Calculated properties

Formula, Symmetry, System, Functional, Remark, Surface energy [J/m²], measured
(112̄0) CdZnS₂ surface, P3m1, 3.9 Å thick film, SevenNet-0+D3(BJ) (machine-learned potential), -, 0.5, -
Ru2Rh, Cmcm, "(001) surface, 10.7 Å film", DFT (r2SCAN), doubtful: it includes the strain energy of another functional's geometry, 2.7, -
(1 0 0) SnSiO₄ surface, C2, 5.0 Å thick film, PBE+D3, doubtful: it includes the strain energy of another functional's geometry, 1.3, -
(1 0 1) Cu₂TlS₂ surface, I4/mmm, 7.1 Å thick film, DFT-PBEsol, -, 0.4, -
(1 0 0) Au₂Cu₂InSn surface, I4mm, 6.0 Å thick film, PET-MAD-S 1.6 (machine-learned potential), -, 0.9, -
(1 0 0) Al₅P₃Sb₂ surface, I4̄m2, 8.1 Å thick film, DFT (r2SCAN), doubtful: it includes the strain energy of another functional's geometry, 0.8, -
(0 0 1) GaAl₂ surface, C2/c, 11.5 Å thick film, DFT-PBEsol, -, 0.9, -
Fe, Fm-3m, "(001) surface, 3.4 Å film", DFT (r2SCAN), doubtful: it includes the strain energy of another functional's geometry, 3.6, "Fe (α (bcc), Im-3m): mean surface energy 2.2 J/m²"
(1 0 0) WMoN₂ surface, Imm2, 5.7 Å thick film, optB88-vdW, doubtful: it includes the strain energy of another functional's geometry, 2.1, -
(0 1 0) CuInSeS surface, Cc, 8.0 Å thick film, DFT-PBE, doubtful: it includes the strain energy of another functional's geometry, 0.4, -
Ta, Im-3m, "(111) surface, 22.0 Å film", DFT-PBE, -, 2.7, "Ta (Im-3m): mean surface energy 2.5 J/m² (solid-vapor, at the melting point)"
(1 0 1) CuO surface, P4₂/mmc, 5.0 Å thick film, LDA+U, doubtful: it includes the strain energy of another functional's geometry, 1.1, -